## methyl-terminated amorphous SiO₂ with residual OH (2.8 Si-CH₃ and 1.4 OH per nm²), a model of SiOCH, reaction O-H* + SiH3(NSi2H6) → O-SiH3* + disilazane, at a gas pressure of 10 Pa, in a 1.45 nm² simulation cell
transition-state theory on optB88-vdW//r2SCAN+rVV10 results
remark: r2SCAN+rVV10 missed its lab check on sticking probabilities; one patch of a glass that a learned potential made; the slab may have a lower form
kB T² d ln k/dT for the reaction from the adsorbed state at 250 °C: 0.91 eV
log10 of the rate constant from the adsorbed state in s⁻¹ at 250 °C: 2.5
base-10 logarithm of the reverse rate coefficient in s⁻¹ at 250 °C: -1.2
log10 of the probability of reaction per gas-surface collision at 250 °C: -7.9